When unstrained CdS (P63mc) is measured, the Poisson's ratio is 0.38 and the longitudinal speed of sound is 4.5 km/s (single crystal, 300 K, piezoelectrically active mode). When unstrained CdS (hexagonal, P63mc) is measured, the C33 is 94.1 GPa (single crystal, 298 K). When unstrained CdS (hexagonal, point group 6mm, P63mc) is measured, the transverse speed of sound is 1800 m/s (single crystal, shear mode). When unstrained CdS (wurtzite, P63mc) is measured, the C44 is 15.04 GPa and the Debye temperature is 219.32 K (from elastic constants). When CdS (#186) (at the lattice parameters of CdSe) is calculated with DFT (PBEsol), the single-crystal elastic constant C33 is 66.60 GPa, the single-crystal elastic constant C44 is 17.27 GPa, the Poisson's ratio (Voigt–Reuss–Hill average) is 0.252, the polycrystalline P-wave velocity is 3.720 km/s, the shear sound speed (polycrystalline) is 2.141 km/s and the Debye temperature from elastic wave velocities is 232.5 K.
When BaCd2P2 (#164) is calculated with DFT (PBEsol), the single-crystal elastic constant C33 is 99.94 GPa, the single-crystal elastic constant C44 is 31.33 GPa, the Poisson's ratio (Voigt–Reuss–Hill average) is 0.250, the polycrystalline P-wave velocity is 4.287 km/s, the shear sound speed (polycrystalline) is 2.475 km/s and the Debye temperature from elastic wave velocities is 281.0 K.
We ran DFT (PBEsol) on YMnC (#129) and found that its single-crystal elastic constant C33 is 136.7 GPa, its single-crystal elastic constant C44 is 38.27 GPa, its Poisson's ratio (Voigt–Reuss–Hill average) is 0.298, its polycrystalline P-wave velocity is 5.474 km/s, its shear sound speed (polycrystalline) is 2.937 km/s and its Debye temperature from elastic wave velocities is 400.8 K.
When GaAlO3 (#155) is calculated with r2SCAN meta-GGA, the single-crystal elastic constant C33 is 433.6 GPa, the single-crystal elastic constant C44 is 113.0 GPa, the Poisson's ratio (Voigt–Reuss–Hill average) is 0.277, the polycrystalline P-wave velocity is 8.886 km/s, the shear sound speed (polycrystalline) is 4.938 km/s and the Debye temperature from elastic wave velocities is 785.1 K.
We ran DFT (PBEsol) on MgLa6Al (#123) and found that its single-crystal elastic constant C33 is 58.83 GPa and its single-crystal elastic constant C44 is 25.23 GPa.
When ordered InGa0.5Al0.5O3 (#146) is calculated with DFT (PBEsol), the single-crystal elastic constant C33 is 275.4 GPa, the single-crystal elastic constant C44 is 74.91 GPa, the Poisson's ratio (Voigt–Reuss–Hill average) is 0.315, the polycrystalline P-wave velocity is 6.868 km/s, the shear sound speed (polycrystalline) is 3.572 km/s and the Debye temperature from elastic wave velocities is 537.3 K.
We ran DFT (PBEsol) on ordered MgSe0.5S0.5 (#115) and found that its single-crystal elastic constant C33 is 63.51 GPa, its single-crystal elastic constant C44 is 24.39 GPa, its Poisson's ratio (Voigt–Reuss–Hill average) is 0.358, its polycrystalline P-wave velocity is 5.221 km/s, its shear sound speed (polycrystalline) is 2.453 km/s and its Debye temperature from elastic wave velocities is 283.9 K.
As measured, AuAl2 (CaF2 type, Fm-3m) has a Debye temperature of 297 K (calorimetric, from 1.4-4.2 K heat capacity, low-temperature calorimetry). When AuAl2 (P-3m1) is calculated with DFT (PBEsol), the single-crystal elastic constant C33 is 253.2 GPa, the single-crystal elastic constant C44 is 75.82 GPa, the Poisson's ratio (Voigt–Reuss–Hill average) is 0.307, the polycrystalline P-wave velocity is 4.410 km/s, the shear sound speed (polycrystalline) is 2.327 km/s and the Debye temperature from elastic wave velocities is 303.1 K.
When 2H-CuInO2 (P63/mmc) is calculated with DFT (PBEsol), the single-crystal elastic constant C33 is 337.6 GPa, the single-crystal elastic constant C44 is 17.88 GPa, the Poisson's ratio (Voigt–Reuss–Hill average) is 0.374, the polycrystalline P-wave velocity is 5.361 km/s, the shear sound speed (polycrystalline) is 2.404 km/s and the Debye temperature from elastic wave velocities is 337.9 K.
When AlBNAs (#187) is calculated with PBE+D3, the single-crystal elastic constant C33 is 26.43 GPa, the single-crystal elastic constant C44 is 8.00 GPa and the Poisson's ratio (Voigt–Reuss–Hill average) is 0.249.
As measured, C (diamond, Fd-3m) has a Poisson's ratio of 0.069, a hardness of 8000 kgf/mm², a longitudinal speed of sound of 18 km/s (293 K) and a transverse speed of sound of 12300 m/s, or 12.3 km/s. When 4H diamond (C) (P63/mmc) is calculated with r2SCAN meta-GGA, the single-crystal elastic constant C33 is 1296 GPa, the single-crystal elastic constant C44 is 503.8 GPa, the Poisson's ratio (Voigt–Reuss–Hill average) is 0.066, the hardness (Vickers, empirical estimate) is 83.26 GPa, the polycrystalline P-wave velocity is 18.35 km/s and the shear sound speed (polycrystalline) is 12.51 km/s.
When Cd2SeTe (R3m) is calculated with DFT (PBEsol), the single-crystal elastic constant C33 is 73.88 GPa, the single-crystal elastic constant C44 is 12.47 GPa, the Poisson's ratio (Voigt–Reuss–Hill average) is 0.357, the polycrystalline P-wave velocity is 3.373 km/s, the shear sound speed (polycrystalline) is 1.591 km/s and the Debye temperature from elastic wave velocities is 169.4 K.
When GaB2As3 (#156) (at the lattice parameters of AlB2As3) is calculated with r2SCAN meta-GGA, the single-crystal elastic constant C33 is 263.4 GPa, the single-crystal elastic constant C44 is 74.00 GPa, the Poisson's ratio (Voigt–Reuss–Hill average) is 0.180, the polycrystalline P-wave velocity is 6.406 km/s, the shear sound speed (polycrystalline) is 4.001 km/s and the Debye temperature from elastic wave velocities is 514.0 K.
When Li2PbNAs (#123) is calculated with DFT (PBE), the single-crystal elastic constant C33 is 120.7 GPa, the single-crystal elastic constant C44 is 18.87 GPa, the Poisson's ratio (Voigt–Reuss–Hill average) is 0.291, the polycrystalline P-wave velocity is 3.981 km/s, the shear sound speed (polycrystalline) is 2.160 km/s and the Debye temperature from elastic wave velocities is 282.2 K.
We ran DFT-LDA on BaAg2Se2 (#139) and found that its single-crystal elastic constant C33 is 104.9 GPa, its single-crystal elastic constant C44 is 21.09 GPa, its Poisson's ratio (Voigt–Reuss–Hill average) is 0.329, its polycrystalline P-wave velocity is 3.708 km/s, its shear sound speed (polycrystalline) is 1.874 km/s and its Debye temperature from elastic wave velocities is 218.8 K.
We ran DFT (PBEsol) on In5AlN6 (#157) and found that its single-crystal elastic constant C33 is 248.6 GPa, its single-crystal elastic constant C44 is 55.11 GPa, its Poisson's ratio (Voigt–Reuss–Hill average) is 0.313, its hardness (Vickers, empirical estimate) is 9.392 GPa, its polycrystalline P-wave velocity is 5.912 km/s and its shear sound speed (polycrystalline) is 3.084 km/s.